DFT results

At the DFT (LDA) level, a neutral titanium vacancy in TiAl2 (Pmmn, orthorhombic) (24-atom simulation cell, Al-rich chemical potentials) (remark: doubtful: it includes the strain energy of another functional's geometry) shows an E_form of 1.84 eV.
At the r2SCAN+D3(BJ) level, a tungsten-on-arsenic substitution in tetragonal ADA (H6AsNO4) (on 1 of 4 sublattice sites) shows a total spin magnetic moment of the cell of 1 Bohr magnetons.